ScNiAs₂ (P3̄m1, no. 164)
functional: r2SCAN
magnetic moment: 0.0 μB per atom

C15 EuIr₂
functional: PBE
magnetic moment: 2.1 μB per atom

Y₂Cr₂C₃ (C2/m, no. 12)
functional: PBE
magnetic moment: 0.0 μB per atom

NiV₂S₄ (C2/m, no. 12)
functional: r2SCAN
magnetic moment: 0.3 μB per atom

BeSiN₂ (P3m1, no. 156)
functional: PBE
magnetic moment: 0.0 μB per atom

HSi₂O₃Cl (P3, no. 143)
functional: r2SCAN+rVV10
magnetic moment: 0.0 μB per atom

MgMn2Ni4Al (I41/amd)
functional: r2SCAN
magnetic moment: 1.3 μB per atom

BaCoS2 (Cmcm)
functional: r2SCAN
magnetic moment: 0.0 μB per atom